According to DFT-PBEsol, an asymmetric Σ3 (55-1)/(117) [1-10] tilt boundary in diamond-cubic silicon (remark: from thin grains and few k-points, so it can be tenths of an eV off; may depend on the cell's size) has a highest occupied level vs. bulk VBM of 0.08 eV and a lowest unoccupied level relative to the bulk CBM of -0.09 eV.

According to DFT-r2SCAN, the Σ75 (7-51)[11-2] symmetric tilt grain boundary in diamond-cubic C (remark: from thin grains and few k-points, so it can be tenths of an eV off; the cell has a built-in field) has a highest occupied level vs. bulk VBM of -0.17 eV and a lowest unoccupied level relative to the bulk CBM of 0.13 eV.

At the DFT-PBEsol level, the twin boundary on the (401) plane of β-Ga2O3 (remark: from thin grains and few k-points, so it can be tenths of an eV off; the two grains' band edges are offset, which narrows the gap) shows a highest occupied level vs. bulk VBM of 0.19 eV and a lowest unoccupied level relative to the bulk CBM of -0.20 eV.

At the DFT-PBEsol level, the (301)[010] symmetric tilt grain boundary in rutile SnO2 (remark: from thin grains and few k-points, so it can be tenths of an eV off) shows a highest occupied level vs. bulk VBM of -0.05 eV and a lowest unoccupied level relative to the bulk CBM of 0.04 eV.

According to DFT-PBEsol, the Σ11 (113)[1-10] symmetric tilt grain boundary in rock-salt MgO (remark: from thin grains and few k-points, so it can be tenths of an eV off; the two grains' band edges are offset, which narrows the gap) has a highest occupied level vs. bulk VBM of -0.05 eV and a lowest unoccupied level relative to the bulk CBM of -0.51 eV.

According to DFT-r2SCAN, the (01-12) twin boundary in corundum Al2O3 (remark: from thin grains and few k-points, so it can be tenths of an eV off) has a highest occupied level vs. bulk VBM of 0.05 eV and a lowest unoccupied level relative to the bulk CBM of -0.25 eV.

At the DFT-r2SCAN level, the Σ7 (111) twist grain boundary in diamond-cubic Ge (remark: from thin grains and few k-points, so it can be tenths of an eV off; may depend on the cell's size) shows a highest occupied level vs. bulk VBM of -0.01 eV and a lowest unoccupied level relative to the bulk CBM of -0.06 eV.

At the DFT-PBEsol level, the Σ5 (210)[001] symmetric tilt grain boundary in rutile TiO2 (remark: from thin grains and few k-points, so it can be tenths of an eV off; may depend on the cell's size; a lower structure may exist) shows a highest occupied level vs. bulk VBM of -0.10 eV and a lowest unoccupied level relative to the bulk CBM of 0.02 eV.